With transition-state theory on optB88-vdW//r2SCAN+rVV10 (no better than guessing on published processes), we obtain for the initial uptake of RuO4 after the inhibitor benzenethiol (100 Pa; a layer with a one-molecule gap in each cell wherever it stays) on uncovered TiN(100) compared with amorphous SiO$_{2}$ having an OH density of 4.1 nm⁻² (precursor at 10 Pa) (remark: r2SCAN+rVV10 missed its lab check on sticking probabilities; first steps on ideal surfaces, not a film's selectivity; one patch of a glass that a learned potential made; the limits are for a further step that takes 1 s or no time; the slab has a lower form; this approach missed its lab check on selectivity; uptake on TiN(100) is rough) a lower end of the estimated range of log10 of the TiN(100) versus SiO$_{2}$ uptake-rate ratio at 150 °C of 10.1, a lower end of the estimated range of log10 of the TiN(100) versus SiO$_{2}$ uptake-rate ratio at 250 °C of 9.0, a lower end of the estimated range of log10 of the TiN(100) versus SiO$_{2}$ uptake-rate ratio at 350 °C of 8.2, a log10 of the TiN(100)/SiO$_{2}$ uptake rate ratio, upper limit, at 150 °C of 22.2, a log10 of the TiN(100)/SiO$_{2}$ uptake rate ratio, upper limit, at 250 °C of 21.1 and a log10 of the TiN(100)/SiO$_{2}$ uptake rate ratio, upper limit, at 350 °C of 20.3.